Computed values

[RPBE on rescaled r2SCAN geometries] Al3Hf (I4/mmm), free-standing 0.81 nm diameter [100] nanowire, D022 structure, 12 atoms per repeat, as Al9Hf3, 300 K, current along the wire (remark: not checked against measurements; functionals differ widely on its moments): G_ball = 5.41 G₀, conductance per unit cross-section in the ballistic limit = 0.784 ×10¹⁵ S/m², ballistic conductance per area normalized to the bulk value = 1.54, bulk-normalized conductivity (CRTA, same τ as bulk) = 1.00